Calculations on ordered W0.375Mo0.625N (space group No. 12) (uniaxial [001] strain of -1%) with DFT-r2SCAN (remark: doubtful: the cell may not be fully relaxed) yield a unit-cell edge length a of 12.45 angstrom, a b-axis length of 2.846 angstrom, a ρ_calc of 11.92 g/cc, an average nearest-neighbor distance of 2.159 angstrom, a min. W–1NN distance of 2.155 angstrom and a maximum first-shell bond length around tungsten of 2.180 angstrom.
With DFT-PBEsol, we obtain for HfTi4V2N7 (space group No. 160) (-0.75% isotropic strain within the (0001) plane) a unit-cell edge length a of 2.965 angstrom, a unit-cell edge length c of 51.15 angstrom, a ρ_calc of 7.292 g/cc, an average nearest-neighbor distance of 2.089 angstrom, a min. Hf–1NN distance of 2.184 angstrom and a maximum first-shell bond length around hafnium of 2.187 angstrom.
With DFT-PBEsol, we obtain for Ta6AsP5 (space group No. 189) (uniaxial [0001] strain of +3%) a unit-cell edge length a of 5.609 angstrom, a unit-cell edge length c of 6.948 angstrom, a ρ_calc of 11.54 g/cc, an average nearest-neighbor distance of 2.532 angstrom, a min. P–1NN distance of 2.518 angstrom and a maximum first-shell bond length around phosphorus of 2.557 angstrom.
Calculations on a free-standing 2D crystal of ordered TiCl1.5Br1.5 with DFT-HSE06 yield a computed bandgap of 2.64 eV.